First-principles data

tetragonal Sr2MgTeO6 | r2SCAN meta-GGA | density: 5.65 g cm⁻³ | energy above the lowest-energy combination of other phases: -64 meV atom⁻¹ | crystal binding energy relative to isolated atoms: 5.01 eV/atom
rhombohedral Na9CoGe6O18 (No. 161) | HSE06 hybrid DFT | calculated bandgap: 4.61 eV